{"compound": "Au2KRbSeS", "space_group": "Amm2, no. 38", "method": "r²SCAN+SOC", "computed minimum direct band gap [eV]": 2.371}
{"compound": "Zn2Mg2S3Te", "space_group": "R3m, no. 160", "method": "BLYP", "mean atomic volume [Å^3/atom]": 25}